DFT results

We ran DFT-PBE on MgZnO2 (space group R-3m) and found that its low-frequency dielectric constant is 18.2.

We ran DFT-PBEsol on corundum (alumina) (at p = 12 GPa) and found that its low-frequency dielectric constant is 9.2. Measurements on Al2O3 (R-3c) at ambient pressure find a static permittivity of 9.4 (96% alumina ceramic).